Simulation summary

1. CaAg (space group Cmcm): PBEsol (remark: without LO-TO splitting) highest Γ-point phonon frequency 179 cm-1
2. BaLu2Se3 (space group P-3m1): optB88-vdW (remark: without LO-TO splitting) highest Γ-point phonon frequency 184 cm-1
3. Nb₆IrPd (space group I4/mmm): PBEsol (remark: without LO-TO splitting) highest Γ-point phonon frequency 237 cm-1
4. AgCuHgGeSe₄ (space group I4̄), under biaxial strain of +0.5% in the (100) plane: PBEsol (remark: without LO-TO splitting) highest Γ-point phonon frequency 255 cm-1
5. Li₂ZrO₃ (space group Cmmm): rigid-ion Morse (force field) (remark: without LO-TO splitting) highest Γ-point phonon frequency 861 cm-1
6. TiNiGe (space group P6̄m2): PBEsol (remark: without LO-TO splitting) highest Γ-point phonon frequency 304 cm-1
7. LaCuSi (space group P6₃/mmc): r2SCAN (remark: without LO-TO splitting) highest Γ-point phonon frequency 282 cm-1
8. Ba₄SbICl₄ (space group Cm): PBEsol (remark: without LO-TO splitting) highest Γ-point phonon frequency 188 cm-1
9. Sc2GeSe4 (space group R-3m): MACE-MPA-0+D3(BJ) (machine-learned potential) (remark: without LO-TO splitting) highest Γ-point phonon frequency 283 cm-1
10. L21 MnPd₂In, under biaxial strain of -1.5% in the (001) plane: MACE-MPA-0 (machine-learned potential) (remark: without LO-TO splitting) highest Γ-point phonon frequency 164 cm-1
11. Sc₃InO (space group Pm3̄m): vdW-DF3-opt2 (remark: without LO-TO splitting) highest Γ-point phonon frequency 467 cm-1
12. Heusler Co₂MnSb: PBEsol (remark: without LO-TO splitting) highest Γ-point phonon frequency 240 cm-1
13. ordered Sn₀.₅Si₀.₅S₀.₅Se₁.₅ (space group P3m1): r2SCAN+D3(BJ) (remark: without LO-TO splitting) highest Γ-point phonon frequency 446 cm-1
14. Rh₂NiSb (space group I4/mmm): HISS (remark: without LO-TO splitting) highest Γ-point phonon frequency 230 cm-1
15. In₄N₂PAs (space group Pm): HSE06 (remark: without LO-TO splitting) highest Γ-point phonon frequency 509 cm-1
16. CsZnAs (space group P4/nmm): PET-OMAD-S (machine-learned potential) (remark: without LO-TO splitting) highest Γ-point phonon frequency 207 cm-1
17. ordered In₀.₆Al₀.₄As₀.₄P₀.₆ (space group Imm2): PBEsol (remark: without LO-TO splitting) highest Γ-point phonon frequency 407 cm-1
18. ZnAl₂Se₄ (space group I4̄2m): HISS (remark: without LO-TO splitting) highest Γ-point phonon frequency 422 cm-1
19. KBe4Sb3 (space group P4/mmm): HSE06 (remark: without LO-TO splitting) highest Γ-point phonon frequency 494 cm-1
20. Au₂AgCuIn₂ (space group C2): PBEsol (remark: without LO-TO splitting) highest Γ-point phonon frequency 225 cm-1
21. SrLuAgSe3 (space group Cmcm): PBEsol (remark: without LO-TO splitting) highest Γ-point phonon frequency 188 cm-1
22. BaYF5 (space group P4/mmm), -2.25% biaxial strain in the (001) plane, other dimensions held: r2SCAN+D3(BJ) (remark: without LO-TO splitting) highest Γ-point phonon frequency 455 cm-1
23. S (space group Cmcm), under 2 GPa pressure: r2SCAN+D3(BJ) (remark: without LO-TO splitting) highest Γ-point phonon frequency 753 cm-1 [observed: S (orthorhombic (rhombic), Fddd) at ambient pressure: highest zone-centre phonon = 477 cm⁻¹ (100 K, Raman-active Ag internal mode, Raman scattering)]
24. ScLa₂Y (space group I4̄m2): r2SCAN (remark: without LO-TO splitting) highest Γ-point phonon frequency 141 cm-1